Formula & Symmetry & Theory & Electron density of states mass [m_e] & Effective density of conduction states at 300 K [per cm³] & Distance to the next conduction band [eV] & Hole mass [m_e] & Hole density of states mass [m_e] & Effective density of valence states at 300 K [per cm³] \\
\hline
Cu2MgI4 & P-42m & r2SCAN+rVV10 & 0.24 & 3e+18 & 0.72 & 1.5 & 3.0 & 1.3e+20 \\
TaOBr2Cl & C2/m & r2SCAN+rVV10 & 4.8 & 2.6e+20 & 0.00 & 2.1 & 5.2 & 3e+20 \\